DFT results

With r2SCAN with spin-orbit coupling, by independent particles and with the shift to HSE06's gap, we obtain for Tl(BF4)F2 in P21 (gap: HSE06, wavelength: 589, thickness: 500) a spread of the absorption onset energy E_onset between polarisations (with SOC) of 0.30 eV, a linear absorption coefficient at a wavelength of 589 nm including spin-orbit effects of 0.00 per μm, an upper limit of solar power conversion efficiency (PCE) for a 500 nm film with SOC included of 0.0 %, a high-frequency dielectric constant in the independent-particle approximation with spin-orbit coupling of 2.43 and a Vd (with SOC) of 33.8.